[r²SCAN+rVV10] MgHg2S3 in Imm2: calculated VBM–CBM gap = 0.93 eV